Calculated properties

With r2SCAN on r2SCAN+rVV10 geometries, we obtain for an N atom (in C6H18N3Ti; bonded to 2 C and Ti, and to Ga of the surface) of the adsorbed product of the step O-H* + Ti(NMe2)4 → O-Ti(NMe2)3* + HNMe2 on amorphous InGaZnO4 with 6.9 OH per nm² (coverage 0.86 per nm²) (remark: one small patch, and a learned potential made the glass; the surface is metastable, as it has a lower form; the product may have lower forms) a Bader charge of N (ground state) of -1.25 e, a Bader charge of N (with the core hole, counting its charge) of -1.20 e and an adsorbate's gain of Bader electrons with the core hole (which overstates the charge transfer) of 0.27.
Calculations on gaseous Al(vinyl)⁻ (doublet, anion of: vinylaluminium) with ωB97X-D3(BJ) (remark: more diffuse functions might bind the anion more; the ion is at best metastable) yield a Al-C distance (center to ligand) of 2.002 Å.
With r2SCAN+rVV10, we obtain for the etch step (*NH)(*O)2SiF + H(g) → (*O)2SiHF + *NH• (H• breaking the Si-N back bond, from the Si side; NH in place of one of the site's O neighbours) on hydroxylated low-cristobalite SiO$_{2}$(101) with 4.9 non-geminal silanols per nm² (1.63 nm² supercell) (remark: not checked against measurements; the product is barely a minimum) a reaction energy (from the separated reactants to the product) of 1.51 eV.
With r2SCAN-D4/SMD//B3LYP-D4 with no outer waters and a literature proton hydration energy, we obtain for the aqueous equilibrium [Au(NH3)3(H2O)]³⁺ ⇌ [Au(NH3)3(OH)]²⁺ + H⁺ (remark: the same calculation in ωB97M-V/SMD missed its lab check; the method's mean absolute error on like measurements is 4.0 log units) a pKa at 25 °C of -10.8.
With HSE06, we obtain for a bismuth dopant on a hafnium site in triclinic HfZrO$_{4}$ (space group P-1) (atomically ordered alloy) a distance from the Bi atom to its nearest neighbour, O (charge +1) of 2.06 Å, a displacement of the Bi atom from the lattice site (charge +1) of 0.03 Å, a distance from the Bi atom to its nearest neighbour, O (charge -1) of 2.17 Å and a displacement of the Bi atom from the lattice site (charge -1) of 0.08 Å.
With PBEsol ΔSCF on r2SCAN+rVV10 geometries, we obtain for a Cl atom (bonded to Al and Ni of the surface) of reacted PCl3 (split into P (on Al and Ni) and 3 × Cl (on Al and Ni)) on clean (110) surface of NiAl (surface concentration Γ = 1.08 nm⁻²) (remark: its lab check passed, but had no case like this; other products may be lower) a core-level Cl 2p3/2 binding energy (from the Fermi level, calibrated to one measured line) of 198.54 eV.
Calculations on a Cl atom (bonded to Si; one of 4 alike) of intact adsorbed Si2Cl6 on hydroxylated (0001) surface of α-Al$_{2}$O$_{3}$ with a bridging OH density of 15.3 nm⁻² (surface concentration Γ = 0.73 nm⁻²) with HSE06 ΔSCF on r2SCAN+rVV10 geometries (remark: its lab check passed, but had no case like this; partly dissociated, with a bond stretched by over 18%; a bond of the surface opens) yield a core-level Cl 2p3/2 binding energy (from the vacuum level of the adsorbate-free surface, calibrated to one measured line) of 203.63 eV.
With r2SCAN on r2SCAN+rVV10 geometries, we obtain for a free-standing ZrO$_{2}$ slab (parent phase: monoclinic P21/c, orientation: (111), cation layers: 3) (H$_{2}$O uptake: 4 per 49 Å² per face) (remark: not checked against measurements; sensitive to the arrangement of H) a magnitude of the difference between its faces' vacuum levels of 0.00 eV.
Calculations on Rh(Me-amd)(CO) adsorbed on Al/Rh-terminated RhAl(110) (Me-amd: N,N'-dimethylacetamidinate) with rev-vdW-DF2 (remark: this method missed its lab check) yield a formation energy (against Rh(s), CH4(g), NH3(g), H2O(g) and H2(g)) of 4.53 eV.
With ωB97X-D3(BJ), we obtain for gaseous Mo(CO)3(PH3)⁻ (doublet, anion of: tricarbonyl(phosphine)molybdenum) a zero-point energy of 1.408 eV.
With HSE06-D3(BJ)//r2SCAN+rVV10, we obtain for the reaction AsH2* + H* → AsH* + H2(g) (elimination from an adsorbed fragment; the group's H leaves with the other site's H) at a threefold atom at the trench's edge and the dimer atom that it bears (Ga-AsH2 and As-H) on otherwise pristine GaAs(001)-(2×4)β2 (2.55 nm² supercell) (remark: not checked against measurements; the path's product lies well above the lowest) a reverse barrier (from the adsorbed products) of 0.22 eV.
Calculations on a vacancy on the gallium sublattice next to a boron dopant on a gallium site in hexagonal GaN (μ$_{tot}$(q = -2) = 1 μB, μ$_{tot}$(q = -3) = 0 μB) with DD-r2SCAN (remark: such values missed their lab check) yield a relaxation energy (charge -2, from the geometry of charge -3) of 0.70 eV, a Huang Rhys factor (charge -2, from the geometry of charge -3) of 14, an effective phonon energy (charge -2, along the -2/-3 configuration coordinate) of 44 meV, a relaxation energy (charge -3, from the geometry of charge -2) of 0.77 eV, a Huang Rhys factor (charge -3, from the geometry of charge -2) of 15 and an effective phonon energy (charge -3, along the -2/-3 configuration coordinate) of 48 meV.
Calculations on an In atom (bonded to 4 O; to 5 O without the defect; 2.98 Å from the defect) at an O vacancy (charge 0; the missing O was bonded to 2 In, 1 Ga and 1 Zn; nearest metals Zn at 1.7 Å, Ga at 1.7 Å, In at 2.6 Å, In at 3.0 Å and In at 3.7 Å) in amorphous indium gallium zinc oxide with an atomic ratio of In:Ga:Zn = 3:2:1 with HSE06 on r2SCAN geometries (remark: such values missed their lab check, which had only other elements; a learned potential made the glass) yield a quadrupole coupling C_Q of ¹¹⁵In of -237 MHz.
Calculations on Ta on Hf's site in monoclinic HfO2 (space group P21/c) (charge +1, no free-carrier scattering, 1e20 defects/cm³, averaged over directions) with r2SCAN + T-matrix and Boltzmann transport (remark: this method missed its lab check on dopants that give free carriers; the defect's scattering is probably a little low; the change in the bonds probably reaches beyond the atoms calculated; the host's anharmonic force constants fit less well than usual) yield a lattice thermal conductivity at 200 K of 20.9 W/(m K), a lattice thermal conductivity at 400 K of 9.36 W/(m K) and a lattice thermal conductivity at 600 K of 6.25 W/(m K).
With DD-PBE0 on r2SCAN geometries, we obtain for an Ru atom dissolved interstitially in amorphous HfAl$_{2}$O$_{5}$ (total charge +2, E$_{F}$ halfway between the band edges, sample mean over cells with the metal at each cell's lowest-energy site) (remark: not checked against measurements; a learned potential made the glass; the glass settled further in some cells) a solution energy (against a free Ru atom) of -3.69 eV.
Calculations on a freestanding 3.02-nm-thick (111)-oriented thin film of cubic CoAl (space group Pm-3m) (37 atomic layers, Al-terminated on both sides, T = 300 K, transport along [10-1]) with r2SCAN on rescaled PBEsol geometries (remark: not checked against measurements) yield a ballistic conductance per width (Fermi level shifted by -0.2 eV) of 15.4 G₀/nm, a ballistic conductance per width (Fermi level shifted by -0.1 eV) of 16.2 G₀/nm, a ballistic conductance per width (Fermi level shifted by +0.1 eV) of 15.3 G₀/nm and a ballistic conductance per width (Fermi level shifted by +0.2 eV) of 16.8 G₀/nm.